Computed values

In4HfZrSi2O14 (space group Cm); DFT (LDA); density: 5.802 g/cm³; mean distance to the nearest neighbour: 1.822 Å; lattice constant a: 11.15 Å; lattice constant b: 8.652 Å; lattice constant c: 6.574 Å; β of the conventional cell: 114.4 °